DFT results

| formula | space group | case | functional | remark | result |
|---|---|---|---|---|---|
| beta-Si3N4 | P63/m | Pt on Si's site, net spin 1 μB at charge -1 and 0 μB at charge -2 | DD-r2SCAN | the spin is unsure; a lower electronic state was found; from an extrapolated curve; such barriers missed their lab check, and real ones can be far lower | hole capture barrier E_b (classical, CCD, initial charge state q = -2) 2.10 eV |
| baddeleyite-type hafnium oxide | - | Tc on the Hf site, net spin 0 μB at charge -3 and 1 μB at charge -4, in a metastable form at charge -3 | DD-r2SCAN | one charge is never the lowest (negative U); a lower electronic state was found; such barriers missed their lab check, and real ones can be far lower | classical electron-capture energy barrier from the crossing of the configuration-coordinate curves, initial charge -3 0.34 eV; Marcus barrier for conduction-band electron capture by the -3 charge state 0.33 eV |
| 3C-SiC | - | v_Si, μ_tot(q = +1) = 1 μB, μ_tot(q = 0) = 0 μB | HSE06 | the same atoms are lower as another defect; may be a broken-symmetry spin state; the spin is unsure; such barriers missed their lab check, and real ones can be far lower | hole capture barrier E_b (classical, CCD, initial charge state q = 0) 0.02 eV; hole capture barrier from Marcus theory (initial charge state 0) 0.02 eV |
| diamond cubic Si | Fd-3m | Ge on Si's site next to a vacancy of Si, net spin 1 μB at charge -1 and 0 μB at charge -2, in a metastable form at charge -1 | DD-r2SCAN | one vibration describes it poorly; such barriers missed their lab check, and real ones can be far lower | classical electron-capture energy barrier from the crossing of the configuration-coordinate curves, initial charge -1 0.07 eV; Marcus barrier for conduction-band electron capture by the -1 charge state 0.02 eV; hole capture barrier from Marcus theory (initial charge state -2) 0.43 eV |
| quartz (SiO2) | P3221 | v_Si, spin state with total moment 0 μB for defect charge 0 and 1 μB for defect charge -1, metastable form of the defect at charge -1 | DD-r2SCAN | a lower electronic state was found; one charge is never the lowest (negative U); one vibration describes it poorly; such barriers missed their lab check, and real ones can be far lower | hole capture barrier E_b (classical, CCD, initial charge state q = -1) 0.70 eV |
| CuAu-I ordered In0.5Ga0.5As | - | v_Ga, μ_tot(q = -1) = 0 μB, μ_tot(q = -2) = 1 μB | r²SCAN | the spin is unsure; may be a broken-symmetry spin state; depends on the cell's size; such barriers missed their lab check, and real ones can be far lower | classical electron-capture energy barrier from the crossing of the configuration-coordinate curves, initial charge -1 0.00 eV |
| wurtzite GaN | P63mc | Ga_N, μ_tot(q = +1) = 3 μB, μ_tot(q = 0) = 2 μB | HSE06 | from an extrapolated curve; such barriers missed their lab check, and real ones can be far lower | classical electron-capture energy barrier from the crossing of the configuration-coordinate curves, initial charge +1 0.09 eV |
| monoclinic ZnGaInO4 | P2/m | Co_Ga, ordered cations, spin moment of 4 μB in the 0 charge state and 3 μB in the -1 charge state | HSE06 | such barriers missed their lab check, and real ones can be far lower | classical electron-capture energy barrier from the crossing of the configuration-coordinate curves, initial charge 0 0.00 eV; Marcus barrier for conduction-band electron capture by the 0 charge state 0.00 eV; hole capture barrier E_b (classical, CCD, initial charge state q = -1) 0.30 eV; hole capture barrier from Marcus theory (initial charge state -1) 0.27 eV |
| alpha-Al2O3 | - | v_Al, spin state with total moment 2 μB for defect charge +1 and 3 μB for defect charge 0, metastable form of the defect at charge +1 | DD-r2SCAN | may be a broken-symmetry spin state; the spin is unsure; the carrier changes its orbital on the way; from an extrapolated curve; such barriers missed their lab check, and real ones can be far lower | hole capture barrier E_b (classical, CCD, initial charge state q = 0) 0.04 eV |
| beta-Ga2O3 | - | Cu_Ga, Ga site surrounded by 6 O atoms averaging 2.00 Å away, m_tot(q = 0) = 2 μB, m_tot(q = -1) = 1 μB | HSE06 | from an extrapolated curve; such barriers missed their lab check, and real ones can be far lower | classical electron-capture energy barrier from the crossing of the configuration-coordinate curves, initial charge 0 0.34 eV |